Computed values

## aminated monoclinic HfO2(001) surface with 3.8 NH2 and 3.8 OH groups per nm² (all in bridging sites), reaction BuSH → SBu* + H* (by S-H scission; BuSH = butanethiol), lateral cell area: 1.06 nm²
r²SCAN+rVV10 results
remark: this method missed its lab check on barriers; the slab has a lower form
barrier height measured from the adsorbed state: 0.26 eV
apparent activation energy relative to the separated reactants: -0.60 eV

## TiN(111) slab capped by a complete O plane in place of the next N plane, with one O–H bond per three capping O atoms, C atom (bonded to 2 H, C and Ga; one of 3 alike) of intact adsorbed GaEt3, surface coverage 1.08 nm⁻²
r²SCAN on r²SCAN+rVV10 geometries results
remark: an idealized termination; the hole is probably overscreened in this small cell
QTAIM charge of C in the presence of the core hole, including the hole's charge: -1.14 e
Bader electrons gained by the adsorbate upon core-hole creation (overestimates the charge transfer): 0.22